compound	space group	system	theory	remark	strain perpendicular to the (0001) plane [%]
Np-Al-Ga compound NpAlGa	P6/mmm, hexagonal	+3.6% biaxial strain parallel to (0001)	DFT-PBEsol	-	-2.255
Mn2S3	R-3c	-1.5% biaxial strain in the (0001) plane	DFT-PBEsol	-	1.551
copper hafnium phosphide (Cu$_{2}$HfP$_{2}$)	P$\bar{3}$m1, trigonal	-1.5% biaxial strain parallel to (0001)	DFT-r2SCAN	-	1.097
potassium ruthenium bismuth oxide (KRuBi$_{2}$O$_{6}$)	R3, rhombohedral	-2.4% biaxial strain parallel to (0001)	DFT-PBEsol	-	3.134
lanthanum copper oxide (LaCuO$_{3}$)	R$\bar{3}$c, rhombohedral	-0.5% biaxial strain parallel to (0001)	DFT-r2SCAN	-	0.431
zirconium aluminum gallium oxide (Zr$_{12}$AlGaO$_{2}$)	R$\bar{3}$, rhombohedral	+0.5% biaxial strain parallel to (0001)	DFT-r2SCAN	-	-0.354
Sc-Ru-Co-Ga compound Sc$_{3}$RuCoGa$_{4}$	P$\bar{6}$, hexagonal	-2.4% biaxial strain parallel to (0001)	DFT-r2SCAN	-	3.075
K$_{3}$TeO$_{3}$F$_{3}$	R3, rhombohedral	-3% biaxial strain parallel to (0001)	DFT-HSE06	-	3.785
Nb-Au compound NbAu$_{2}$	P6/mmm, hexagonal	+1% biaxial strain parallel to (0001)	DFT-r2SCAN	-	-0.462
Ti$_{2}$ZnN MAX phase	-	+2% biaxial strain parallel to (0001)	DFT-r2SCAN	-	-1.040
Cr-Sn compound CrSn$_{2}$	P6$_{2}$22, hexagonal	-0.75% biaxial strain parallel to (0001)	DFT-PBEsol	-	0.343
Ta$_{4}$AuC$_{2}$As	P$\bar{6}$m2, hexagonal	-0.8% biaxial strain parallel to (0001)	DFT-r2SCAN	-	0.687
Pu-Co compound PuCo$_{3}$	R$\bar{3}$m, rhombohedral	+1% biaxial strain parallel to (0001)	DFT-PBEsol	doubtful	-0.807
molybdenum vanadium telluride (MoVTe$_{4}$)	P$\bar{3}$m1, trigonal	+2% biaxial strain parallel to (0001)	r2SCAN+rVV10	-	-1.590
LaYSn$_{2}$Sb$_{2}$O$_{12}$	P31m, trigonal	+1.5% biaxial strain parallel to (0001)	DFT-r2SCAN	-	-1.765
indium gallium aluminum phosphide (In$_{2}$GaAlP$_{4}$)	R3m, rhombohedral	+0.8% biaxial strain parallel to (0001)	DFT-r2SCAN	-	-0.397